Q: What does DFT (PBEsol) give for the (010) face of Nb3AsP2 [Fdd2] (7.1-Å-thick slab)?
A: The work function φ is 4.19 eV.

Q: What does HISS give for the (11-20) surface of Zr2GaC [R3m] (6.6 Å film)?
A: The work function φ is 2.69 eV.

Q: What does r2SCAN meta-GGA give for the (11-20) face of Ni2PtSi3 [R3m] (3.7-Å-thick slab) (remark: doubtful: the cells may differ in a second way, such as a distortion that only some of them made, so their differences needn't come from the stated change)?
A: The work function φ is 4.86 eV.

Task: estimate the EV93 result for the (110) face of L21 InAu2Er (4.9-Å-thick slab).
Answer: work function φ 3.00 eV

Q: What does HSE06 hybrid DFT give for the (010) surface of URuB4 [Cmmm] (4.7 Å film)?
A: The work function φ is 3.39 eV.

Task: estimate the MS1 result for a 2D form of Ni2TaTe3 [P21/m] (1L).
Answer: work function φ 4.58 eV

Q: What does r2SCAN meta-GGA give for the (100) face of Ir2TaScCa [I-4m2] (6.5-Å-thick slab)?
A: The work function φ is 3.74 eV.

Q: What does HSE06 hybrid DFT give for the (11-20) surface of PtCu2Al2 [P3m1] (4.1 Å film)?
A: The work function φ is 4.40 eV.